First-principles data

Compound & Symmetry & Method & Shear modulus [GPa] & Young's modulus of elasticity [GPa] \\
\hline
double perovskite Ti$_2$MnCaO$_6$ & P4$_2$mc, #105 & r2SCAN+U & 104 & 262 \\
In3SbS6 & P21/m & r2SCAN+rVV10 & 13 & 33 \\
Li6Sr2Mg & P-3m1 & DFT-r2SCAN & 5 & 14 \\
rhombohedral GaNdTe$_2$ & R$\bar{3}$m, #166 & r2SCAN+rVV10 & 24 & 59 \\
tetragonal GaCd$_2$LiS$_4$ & I$\bar{4}$2m, #121 & DFT-r2SCAN & 20 & 53 \\
tetragonal TiSc$_4$N$_4$ & I4/m, #87 & DFT-r2SCAN & 124 & 301 \\
tetragonal AlV$_6$Ge & P4/mmm, #123 & DFT-r2SCAN & 74 & 191 \\
orthorhombic Zn$_2$IrMg & Cmcm, #63 & DFT-r2SCAN & 26 & 71 \\